Computed values

With r²SCAN, we obtain for a Zn atom (bonded to 4 O; 3.71 Å from the defect) at interstitial H (charge -1; as a hydroxyl; nearest metals Zn at 2.1 Å, Ga at 2.4 Å, In at 2.5 Å, Zn at 2.6 Å and Zn at 2.7 Å) in a-InGaZnO4 (remark: not checked against measurements; a learned potential made the glass; metals trap two of the electrons, and in HSE06 such forms are almost never as stable as charge +1; includes a lasting rearrangement of the glass; without the cell's charged background, about 0.2 eV higher per unit of positive charge; with the core hole its sign may differ) an initial-state Zn 1s binding energy relative to the average for zinc in the defect-free film of 0.64 eV and an initial-state zinc 1s core-electron binding energy minus that of the same atom without the defect of 0.80 eV.